{"compound": "amorphous Ga2O3", "system": "O atom (bonded to 3 Ga; 3.17 Å from the defect) at an O vacancy (charge +2; the missing O was bonded to 3 Ga; nearest metals Ga at 2.4 Å, Ga at 2.7 Å, Ga at 2.8 Å, Ga at 3.0 Å and Ga at 3.0 Å)", "method": "LAK on r2SCAN geometries", "remark": "such values missed their lab check; a learned potential made the glass", "nuclear quadrupole coupling constant C_Q of ¹⁷O [MHz]": 5.15}
{"compound": "amorphous indium gallium oxide with an atomic In:Ga ratio of 1:2", "system": "O atom (bonded to 2 In and 2 Ga; 3.62 Å from the defect) at interstitial H (charge -1; as a hydroxyl; nearest metals Ga at 2.4 Å, Ga at 2.4 Å, Ga at 2.5 Å, Ga at 2.7 Å and In at 2.9 Å)", "method": "DFT-r2SCAN", "remark": "such values missed their lab check; a learned potential made the glass; metals trap two of the electrons, and in HSE06 such forms are almost never as stable as charge +1; includes a lasting rearrangement of the glass", "nuclear quadrupole coupling constant C_Q of ¹⁷O [MHz]": -3.09, "asymmetry parameter of the nuclear quadrupole interaction": 0.23}
{"compound": "low-density non-crystalline InGaZnO4 (mass density 5.24 g/cm³)", "system": "O atom (bonded to 1 In, 1 Ga and 1 Zn; 3.76 Å from the defect) at interstitial H (charge +1; as a hydroxyl; nearest metals Ga at 2.4 Å, Ga at 2.6 Å, In at 2.8 Å, In at 3.1 Å and Zn at 3.3 Å)", "method": "LAK on r2SCAN geometries", "remark": "such values missed their lab check; a learned potential made the glass; includes a lasting rearrangement of the glass", "nuclear quadrupole coupling constant C_Q of ¹⁷O [MHz]": 5.09}
{"compound": "amorphous In-Ga-Zn oxide (In:Ga:Zn = 3:2:1)", "system": "O atom (bonded to 2 In, 1 Ga and 1 Zn; 3.53 Å from the defect) at interstitial H (charge +1; as a hydroxyl; nearest metals Ga at 2.4 Å, In at 2.6 Å, Ga at 2.7 Å, Ga at 2.7 Å and In at 3.2 Å)", "method": "LAK on r2SCAN geometries", "remark": "such values missed their lab check; a learned potential made the glass", "nuclear quadrupole coupling constant C_Q of ¹⁷O [MHz]": 2.87}
{"compound": "amorphous indium gallium oxide with an atomic In:Ga ratio of 2:1", "system": "O atom (bonded to 2 In and 2 Ga at 1.89 to 2.42 Å), quenched structure 8, no defects", "method": "DFT-r2SCAN", "remark": "such values missed their lab check; a learned potential made the glass", "nuclear quadrupole coupling constant C_Q of ¹⁷O [MHz]": 2.42, "asymmetry parameter of the nuclear quadrupole interaction": 0.52}
{"compound": "a-In–Ga–Zn–O with cation ratio In:Ga:Zn = 4:1:1", "system": "O atom (bonded to 2 In and 1 Ga; 2.60 Å from the defect) at an O vacancy holding two H (charge +2; as one H on metal and a hydroxyl; the missing O was bonded to 3 In and 1 Zn; nearest metals In at 2.1 Å, In at 2.3 Å, Zn at 2.3 Å, In at 2.6 Å and Ga at 3.3 Å)", "method": "HSE06 on r2SCAN geometries", "remark": "such values missed their lab check; a learned potential made the glass", "nuclear quadrupole coupling constant C_Q of ¹⁷O [MHz]": 3.50}
{"compound": "amorphous indium zinc oxide with an atomic In:Zn ratio of 1:2", "system": "O atom (bonded to 2 In and 2 Zn; to 3 In and 2 Zn without the defect; 3.51 Å from the defect) at an O vacancy (charge +2; the missing O was bonded to 2 In and 2 Zn; nearest metals In at 2.4 Å, In at 2.4 Å, Zn at 2.5 Å, Zn at 2.5 Å and Zn at 2.8 Å)", "method": "DFT-r2SCAN", "remark": "such values missed their lab check; a learned potential made the glass; includes a lasting rearrangement of the glass", "nuclear quadrupole coupling constant C_Q of ¹⁷O [MHz]": 2.85, "asymmetry parameter of the nuclear quadrupole interaction": 0.04}
{"compound": "amorphous gallium zinc oxide with an atomic Ga:Zn ratio of 1:5", "system": "O atom (bonded to 1 Ga and 3 Zn; 2.71 Å from the defect) at an O vacancy holding one H (charge +1; as H on metal; the missing O was bonded to 4 Zn; nearest metals Zn at 1.9 Å, Zn at 2.0 Å, Zn at 2.0 Å, Zn at 2.4 Å and Zn at 3.1 Å)", "method": "LAK on r2SCAN geometries", "remark": "such values missed their lab check; a learned potential made the glass", "nuclear quadrupole coupling constant C_Q of ¹⁷O [MHz]": 2.07}
{"compound": "amorphous indium gallium oxide with an atomic In:Ga ratio of 1:5", "system": "O atom (bonded to 3 Ga; 2.52 Å from the defect) at an O vacancy holding one H (charge -1; as H on metal; the missing O was bonded to 1 In and 2 Ga; nearest metals Ga at 1.3 Å, Ga at 1.8 Å, In at 2.4 Å, Ga at 3.1 Å and Ga at 3.6 Å)", "method": "LAK on r2SCAN geometries", "remark": "such values missed their lab check; a learned potential made the glass; the structure isn't a minimum in HSE06; it may ionize in a larger cell; metals trap two of the electrons, and in HSE06 such forms are almost never as stable as charge +1", "nuclear quadrupole coupling constant C_Q of ¹⁷O [MHz]": 4.02}
{"compound": "amorphous indium zinc oxide with an atomic In:Zn ratio of 5:1", "system": "O atom (bonded to 2 In and 2 Zn; 2.82 Å from the defect) at an O vacancy (charge 0; the missing O was bonded to 3 In and 1 Zn; nearest metals In at 2.1 Å, Zn at 2.1 Å, In at 2.1 Å, In at 2.4 Å and In at 3.8 Å)", "method": "LAK on r2SCAN geometries", "remark": "such values missed their lab check; a learned potential made the glass; it may ionize in a larger cell", "nuclear quadrupole coupling constant C_Q of ¹⁷O [MHz]": 3.57}
{"compound": "amorphous gallium zinc oxide with an atomic Ga:Zn ratio of 2:1", "system": "O atom (bonded to 2 Ga and 1 Zn at 1.84 to 1.97 Å), quenched structure 8, no defects", "method": "DFT-r2SCAN", "remark": "such values missed their lab check; a learned potential made the glass", "nuclear quadrupole coupling constant C_Q of ¹⁷O [MHz]": 5.17, "asymmetry parameter of the nuclear quadrupole interaction": 0.29}
{"compound": "a-In–Ga–Zn–O with cation ratio In:Ga:Zn = 2:1:3", "system": "O atom (bonded to 2 In and 2 Zn; to 1 In and 2 Zn without the defect; 2.96 Å from the defect) at an O vacancy holding one H (charge -1; as H on metal; the missing O was bonded to 1 In and 3 Zn; nearest metals In at 1.6 Å, Zn at 2.0 Å, Zn at 2.0 Å, Zn at 2.2 Å and Zn at 3.1 Å)", "method": "LAK on r2SCAN geometries", "remark": "such values missed their lab check; a learned potential made the glass; it may ionize in a larger cell; metals trap two of the electrons, and in HSE06 such forms are almost never as stable as charge +1", "nuclear quadrupole coupling constant C_Q of ¹⁷O [MHz]": 4.20}